Computed values

1. the reaction CH2* → CH* + H* on Ru(10-11): rev-vdW-DF2 (remark: not checked against measurements) reaction energy E<sub>rxn</sub>, non-interacting separate adsorbates -0.92 eV
2. MoOF* → MoO* + F* on Mo(111): optB88-vdW//rev-vdW-DF2 (remark: this method puts whole depositions too far uphill) reaction energy E<sub>rxn</sub>, non-interacting separate adsorbates 0.24 eV